Calculations on Nb substituting for Ti in Zr3Ti2Sb3 (P63/mcm) (1 in 8) with DFT-HSE06 (remark: doubtful: it includes the strain energy of another functional's geometry) yield an energy of substitution of 0.38 eV. With HSEsol, we obtain for the (100) surface of Ba2Sc2Sb2P (I4/mmm) (12.3 Å film) an electron work function of 2.80 eV. With DFT-HSE06, we obtain for a neutral Sr vacancy (site 2 of 2) in Sr3Cu4As4 (P-3m1) (33-atom cell, from the pure elements) (remark: doubtful: it includes the strain energy of another functional's geometry) a formation energy of 4.12 eV. With DFT-HSE06, we obtain for the (11-20) surface of CoNiCu$_6$ (P3m1) (5.0 Å thick film) an electron work function of 4.32 eV. With HSEsol, we obtain for a (0001) film of NbAu$_4$ (~12 Å thick ({111} of the parent cubic lattice), outermost Au replaced by Hg) an electron work function of 4.40 eV. Calculations on the (001) surface of Fe2Pt2Ni5 (C2/m) (6.2 Å film) with DFT-PBEsol yield an electron work function of 5.23 eV. With DFT-r2SCAN, we obtain for a Fe dopant on a Li site (Fe$_{Li}$) in lithium oxide (Fm-3m) (on 1 of 32 sublattice sites) a total spin moment m$_s$ of the cell of 3 μ_B and a maximum atom-resolved spin moment of 2.478 μ_B. With DFT-HSE06, we obtain for an Al dopant on a Ge site (Al$_{Ge}$) (next to 1 S and 2 Se) in Ge$_7$S$_3$SeTe$_3$ (P1) (on 1 of 14 sublattice sites) (remark: doubtful: it relaxed to a cell whose proportions differ from the given one's by over 8%) a theoretical largest energy gap near the Fermi level of 0.417 eV and a theoretical occupied-unoccupied gap of 0.000 eV. With r2SCAN+D4, we obtain for a neutral vacancy on the Te sublattice (V$_{Te}$) (site 3 of 3) in ordered In$_{0.625}$Ga$_{0.375}$Te$_{0.375}$Se$_{0.625}$ (P1) (32 atoms per supercell, pure elements as reference) a formation energy of 2.12 eV. With DFT-PBEsol, we obtain for a Ca dopant on an Y site (Ca$_{Y}$) in strontium yttrium oxide (Fd-3m) (on 1 of 8 sublattice sites) (remark: doubtful: the moment doesn't fit the electron count, so bands are partly filled on this k-mesh) a total spin moment m$_s$ of the cell of 0.778 μ_B and a maximum atom-resolved spin moment of 0.092 μ_B. With DFT-PBEsol, we obtain for the (10-10) surface of LaPd2Ga (R-3m) (7.6 Å film) an electron work function of 3.36 eV. With DFT (LDA), we obtain for a Ge dopant on a C site (Ge$_{C}$) (site 3 of 7) in Ti$_3$Si$_4$C$_7$ (R3m) (dopant: Ge, 3.57%) a theoretical occupied-unoccupied gap of 0.034 eV. Calculations on a Mg dopant on a Zn site (Mg$_{Zn}$) in Ba$_2$ZnSi$_3$ (Fmmm) (on 1 of 4 sublattice sites) with DFT-r2SCAN yield an energy of substitution of 0.59 eV. With DFT-PBEsol, we obtain for ordered Ba$_{0.75}$Ca$_{0.25}$ (P-6m2) a theoretical VBM–CBM gap of 0.00 eV. Calculations on a La dopant on a Hf site (La$_{Hf}$) in hafnium germanate (I4$_1$/a) (on 1 of 4 sublattice sites) with MS1 yield a theoretical largest energy gap near the Fermi level of 4.225 eV and a theoretical occupied-unoccupied gap of 0.000 eV. With DFT-HSE06, we obtain for a neutral Zn antisite on the Pt site (Zn$_{Pt}$) in HfPtNiZn (F-43m) (periodic cell with 32 atoms) a DOS near E$_F$ (about ±0.4 eV) of 0.429 states/eV per atom. Calculations on the (100) surface of silver(II) sulfate (I-4) (11.7 Å thick film) with DFT-r2SCAN yield an electron work function of 7.52 eV. With DFT-PBEsol, we obtain for the (0001) surface of Li$_2$ZnSi (P6$_3$/mmc) (4.1 Å thick film) (remark: doubtful: the gap is so narrow that the bands may be crossed or inverted) a theoretical direct band gap of 0.060 eV. With DFT-HSE06, we obtain for Hg3Zn3Se3STe2 (Cm) an enthalpy of mixing ΔH$_{mix}$ from the Cm end members Hg$_3$Zn$_3$Se$_4$Te$_2$ and Hg$_3$Zn$_3$S$_4$Te$_2$ of -3.290 meV atom⁻¹. Calculations on CuAgHgSiSe$_2$Te$_2$ (Aem2) with DFT (LDA) yield a median optical excitation energy of 2.771 eV. With DFT-PBEsol, we obtain for a Pt dopant on a Ge site (Pt$_{Ge}$) in orthorhombic germanium selenide (dopant: Pt, 25%) a theoretical occupied-unoccupied gap of 0.000 eV. Calculations on a neutral vacancy on the Cu sublattice (V$_{Cu}$) in CuRhF$_6$ (P-31c) (periodic cell with 48 atoms) with r2SCAN+D3(BJ)-ATM yield a total spin moment m$_s$ of the cell of 13 μ_B and a maximum atom-resolved spin moment of 0.955 μ_B. Calculations on LuCuAl (P-62m) with DFT-HSE06 (remark: doubtful) yield a DOS near E$_F$ (about ±0.2 eV) of 0.343 states/eV per atom. Calculations on the (100) surface of Nb2IrSi2 (P4/mbm) (6.1 Å film) with DFT-r2SCAN yield an electron work function of 4.51 eV. With DFT-HSE06, we obtain for the (100) surface of V$_5$Cr (Cmmm) (4.1 Å thick film) a DOS near E$_F$ (about ±0.2 eV) of 1.052 states/eV per atom. Calculations on the (11-20) surface of Pb$_3$Sn$_2$S$_2$Se$_3$ (R3m) (6.3 Å thick film) with DFT-PBEsol (remark: doubtful: the cells may differ in a second way, such as a distortion that only some of them made, so their differences needn't come from the stated change) yield a surface energy γ of 0.48 J m-2. Calculations on a Hg dopant on an In site (Hg$_{In}$) (site 2 of 4) in ordered In$_{0.8}$Al$_{0.2}$P$_{0.4}$As$_{0.6}$ (Cm) (on 1 of 12 sublattice sites) with HSEsol (remark: doubtful) yield a theoretical largest energy gap near the Fermi level of 0.504 eV. Calculations on a vanadium dopant on a Ge site in CaMnGe$_2$O$_7$ (C2) (on 1 of 6 sublattice sites) with DFT-PBEsol yield a theoretical largest energy gap near the Fermi level of 0.672 eV and a theoretical occupied-unoccupied gap of 0.672 eV. Calculations on ordered Zn$_{0.9375}$Cd$_{0.0625}$S$_{0.625}$Te$_{0.375}$ (Cm) (dopants close together) with r2SCANh yield a theoretical largest energy gap near the Fermi level of 1.204 eV and a theoretical occupied-unoccupied gap of 1.204 eV. With WC, we obtain for a neutral vacancy on the Rh sublattice (V$_{Rh}$) (5-fold site) in La$_2$Rh$_3$AlSi$_4$ (P-4m2) (periodic cell with 30 atoms) a DOS near E$_F$ (about ±0.4 eV) of 0.513 states/eV per atom. With DFT-r2SCAN, we obtain for a Sn dopant on a Si site (Sn$_{Si}$) (6-fold site) in ZrNi$_6$Si$_4$ (P-6m2) (on 1 of 12 sublattice sites) an energy of substitution of 1.80 eV. With WC, we obtain for GaBAl3N5 (Cm) (remark: doubtful: it includes the strain energy of another functional's geometry) an enthalpy of mixing ΔH$_{mix}$ from the Imm2 end members Ga$_2$Al$_3$N$_5$ and B$_2$Al$_3$N$_5$ of 40.69 meV atom⁻¹.